DFT results

the reaction 1/2 [RhCl(CO)2]2(g) + 1/6 (CH3)2NNH2(g) → Rh(s) + 1/3 HCN(g) + 2 CO(g) + HCl(g) was studied in RPBE//rev-vdW-DF2 (remark: this method missed its lab check, putting depositions too far uphill), where its reaction Gibbs energy at 200 °C with all gaseous species at partial pressures of 1 bar equals 0.09 eV and its reaction Gibbs energy at 300 °C with all gaseous species at partial pressures of 1 bar equals -0.29 eV.